crystal & space group & theory & softest optical mode frequency at q = 0 (negative if unstable) [cm-1] & mean κ$_{lat}$ (T = 300 K) [W m-1 K-1] & κ$_{L}$ (⊥ c, 300 K) [W m-1 K-1] & orientation-averaged phonon thermal conductivity at room temperature for isotopically pure material [W m-1 K-1] \\
\hline
ordered Mg$_{0.4}$Cd$_{0.4}$Zn$_{0.2}$Te & I$\bar{4}$m2 & PET-MAD-S 1.6 (machine-learned potential) & 31.20 & 5.022 & 5.843 & 5.146 \\